According to r2SCAN+rVV10, ZnGeI2F2 (C2) has a formation energy from the elements of -1.36 eV/atom.
According to r2SCAN+rVV10, tetragonal Sc-Cr-Ga compound ScCr2Ga (I4/mmm) has a formation energy from the elements of -0.21 eV/atom.
At the DFT (r2SCAN) level, Ba(H2O2)2(O2) (C2/c) shows a formation energy from the elements of -0.95 eV/atom.
At the hybrid DFT (HSE06) level, monoclinic Sr3SnSeS3 (Cm) shows a formation energy from the elements of -1.83 eV/atom.
According to r2SCAN+rVV10, NaZnP (P213) has a formation energy from the elements of -0.45 eV/atom.
At the r2SCAN+rVV10 level, monoclinic Ti4CNF4 (P2/m) shows a formation energy from the elements of -2.61 eV/atom.
At the DFT (PBE) level, rhombohedral Sc2NH (R-3m) shows a formation energy from the elements of -1.14 eV/atom.
At the hybrid DFT (HSE06) level, Mg2SnO4 (P4122) shows a formation energy from the elements of -2.34 eV/atom.